First-principles data

crystal, symmetry, functional, remark, E_f [eV per atom]
KCr2F7, Cmmm, HSE06 hybrid DFT, not the ground state; doubtful: it includes the strain energy of another functional's geometry, -2.9